* AlRu₂Nb [#123], (1 1 0) surface, 8.7 Å thick film: DFT-PBEsol electron work function 4.64 eV
* PtIr₂ [#63], (0 0 1) surface, 9.6 Å thick film: vdW-DF electron work function 5.48 eV
* Al₂AgPtTi₂ [#187], (11-20) surface, 8.8 Å thick film: DFT-r2SCAN electron work function 4.71 eV
* Ta₄N₅ [#87], (1 0 0) surface, 13.6 Å thick film: EV93 electron work function 2.44 eV
* iron(II) selenate [#31], (1 0 0) surface, 11.9 Å thick film: DFT-PBEsol (remark: not the ground state) electron work function 5.64 eV
* Cr₅V [#65], (1 0 0) surface, 12.0 Å thick film: r²SCAN+rVV10 electron work function 4.93 eV
* Zn₅Ti₂Si [#55], (1 0 0) surface, 8.2 Å thick film: rev-vdW-DF2 electron work function 3.59 eV
* Sn₃Au₂ [#167], (11-20) surface, 10.9 Å thick film: AM05 electron work function 4.06 eV
* Al₂Co₃Si [#123], (1 1 0) surface, 7.9 Å thick film: HISS (remark: doubtful: the result may owe much to the strain of another method's geometry) electron work function 4.53 eV
* Ta2Mo3S10 [Cm], sheet, 2 layers: HSE06+D3(BJ) electron work function 6.14 eV
* TiTaNb [I4mm], (100) surface, 8.2 Å film: DFT-PBEsol electron work function 3.67 eV
* Sn₃Rh₂RuMg₃ [#189], (10-10) surface, 6.5 Å thick film: rMS-RPBEl electron work function 4.07 eV
* TaNbGe4 [C2/m], (110) surface, 9.4 Å film: DFT-PBEsol electron work function 4.78 eV
* PtCoFe₂B₂ [#42], (1 1 0) surface, 3.7 Å thick film: DFT-PBEsol electron work function 4.77 eV
* Cu₉Ag [#47], (1 1 0) surface, 8.3 Å thick film: r²SCAN+rVV10 electron work function 4.81 eV
* Cu₈Si [#139], (1 0 0) surface, 15.0 Å thick film: r²SCAN+D3(BJ)-ATM electron work function 4.30 eV
* NbTiHfSi₆ [#44], (1 1 0) surface, 6.9 Å thick film: DFT-HSE06 electron work function 3.81 eV
* palladium phosphide sulfide [#198], (0 0 1) surface, 14.5 Å thick film: DFT-r2SCAN electron work function 5.30 eV
* Pd₂LaGeSb [#129], (1 1 0) surface, 4.5 Å thick film: DFT-HSE06 electron work function 4.29 eV
* LaAgZn2 [Fm-3m], (110) surface, 7.2 Å film: DFT-HSE06 electron work function 3.29 eV
* NbTiHf₂N₄ [#119], (1 0 0) surface, 8.8 Å thick film: DFT-HSE06 (remark: doubtful) electron work function 2.36 eV
* Pt₄Ta [#87], (1 0 1) surface, 13.3 Å thick film: DFT-PBEsol electron work function 5.19 eV
* Bi₄Rh [#125], (1 1 0) surface, 13.3 Å thick film: r²SCAN+SOC electron work function 3.91 eV
* Ti2Au2C [R-3m], (10-11) surface, 5.2 Å film: HISS electron work function 3.90 eV
* Ni₂Pt₂CoSi₄ [#156], (11-20) surface, 3.9 Å thick film: HISS electron work function 4.74 eV
* Mo₄W₃Ta₂ [#164], (11-20) surface, 4.5 Å thick film: DFT-r2SCAN electron work function 4.48 eV
* ZrWSi [Pnma], (100) surface, 10.4 Å film: MGGAC electron work function 3.17 eV
* Sc6ZnSe5 [C2/m], (010) surface, 17.2 Å film: DFT-HSE06 electron work function 2.83 eV
* AlNiTi₂ [#139], (1 0 0) surface, 8.2 Å thick film: DFT-PBEsol electron work function 4.18 eV
* ZnIr₂Sc₃ [#123], (1 0 1) surface, 6.1 Å thick film: HSE12 electron work function 3.50 eV
* Au₄Y [#12], (1 0 0) surface, 10.0 Å thick film: HISS electron work function 4.51 eV
* Pd₃Pt₃Rh [#148], (0001) surface, 9.0 Å thick film: r²SCAN+SOC electron work function 5.38 eV